DFT results

Crystal; Space group; System; Functional; Remark; ²⁷Al CQ [MHz]; Voronoi spin population of the atom [electrons]
w-AlN; -; Li–Ti complex (Li_Al–Ti_Al), charge +1, spin 1, about C1 symmetry, nucleus: Al with 4 N at 1.87 to 1.89 Å, 1.89 Å from the atom with the most spin; PBEsol on HSE06 geometries; the ground state is unsure; 3.25; 0.002
alpha-Al2O3; R-3c; Ga–H complex (Ga_Al–H_i), charge 0, spin 1/2, about C3 symmetry, nucleus: Al with 6 O at 1.85 to 1.99 Å, 2.79 Å from the atom with the most spin, mean of 6 alike; r2SCAN on HSE06 geometries; this charge is never the stable one; 1.80; -0.001